Computed values

Q: What does r2SCAN+rVV10 give for a gain peak (mostly the O-H stretch of hydrogen-bonded OH bonded to Si) in the infrared difference spectrum (after less before, reacting groups only, field normal to the surface, 20 cm-1 line width) of the step O-H* + Hf(MeCp)2Me(OMe) → O-Hf(MeCp)2Me* + MeOH on hydroxylated (101) face of α-cristobalite SiO₂ with 4.9 OH nm⁻² present as single silanols (1.6 nm² surface cell) (remark: not checked against measurements; the product may have lower forms)?
A: The infrared intensity gained (per cell, as that of one line of the same height) is 190 km/mol.